Ca₂Cr₃Ni₃P₆Sr (F222), at 3 GPa
functional: r²SCAN
V/N: 15.7 Å^3/atom

Ag₂LiSe₂Tl (P3̄m1)
functional: PET-OMat-S (machine-learned potential)
V/N: 23.5 Å^3/atom

GaRhZr₄ (P4/mcc)
functional: GGA-PBEsol
V/N: 19.5 Å^3/atom

Co₁₂NbTaTi₂ (P4/mmm)
functional: SevenNet-0 (machine-learned potential)
V/N: 11.8 Å^3/atom